- RuSi in P63/mmc: DFT-HSE06 (remark: doubtful) mean Fermi velocity 2.701 10⁵ m/s
- C₁₈Br₆ in Fdd2, No. 43, at 1.5 GPa: r2SCAN+D3(BJ) longest distance from C to its first shell of neighbours 1.385 Å, change in volume -9.366 %
- NaHgPbSb in F-43m, No. 216: vdW-DF3-opt2 energy of formation -0.19 eV/atom
- TlMgSbBr₆ in P-31c, No. 163: MS2 (remark: doubtful: it includes the strain energy of another functional's geometry) energy of formation -1.05 eV/atom
- Zr₄Ir₂Co in R-3m, No. 166, at 16 GPa: DFT-r2SCAN density of states within about 0.2 eV of the Fermi level 0.525 states/eV per atom, spin polarisation near the Fermi level 27.05 %, largest spin moment on one atom 1.420 μB
- Ba2PbSn2O7 in I4/mmm, at 10 GPa: DFT-r2SCAN volume 14.3 Å³/atom
- Y₂Au₂ZnHg₂ in P-1, No. 2, P-1 order with 75% unlike pairs: BEEF-vdW (remark: doubtful: a label or description may not fit the structure that was computed) density of states within about 0.4 eV of the Fermi level 0.526 states/eV per atom
- Nb2Pd3Pt3 in Pmmm: DFT-PBEsol density of states within about 0.2 eV of the Fermi level 0.468 states/eV per atom
- Ta₂WVTe₈ in P3m1, No. 156: SevenNet-0 (machine-learned potential) (remark: doubtful: it includes the strain energy of another functional's geometry) energy of formation -0.32 eV/atom
- SnGe₅Se₁₂ in C2, No. 5, +1% uniaxial strain along [100]: DFT-r2SCAN volume 31.1 Å³/atom
- ordered In₀.₁₂₅Ga₀.₈₇₅Se₀.₈₇₅S₀.₁₂₅ in P3m1, No. 156, at 1.5 GPa: HSE06@PBE calculated band gap 1.61 eV
- Fe₇Co₃PdNi₃ in P4mm, No. 99: DFT-PBEsol density of states within about 0.4 eV of the Fermi level 0.993 states/eV per atom, spin polarisation near the Fermi level -44.91 %, largest spin moment on one atom 2.771 μB
- ordered Ga₀.₂Al₀.₈N in Imm2, No. 44: PET-OMAD-S (machine-learned potential) energy of formation -1.30 eV/atom
- C14H16Cl2N2O6 in P-1, +2.4% biaxial strain in the (100) plane: DD-r2SCANH calculated band gap 4.17 eV
- A15 V3Pd in Pm-3n: WC density of states within about 0.2 eV of the Fermi level 1.621 states/eV per atom
- Cs₂TlBr₃ in Immm, No. 71: DFT-PBEsol shear modulus (Hill average) 6.12 GPa, Young's modulus (Hill average) 16.13 GPa, Poisson's ratio (Hill average) 0.318, longitudinal speed of sound in a polycrystal 2.225 km/s, transverse speed of sound in a polycrystal 1.150 km/s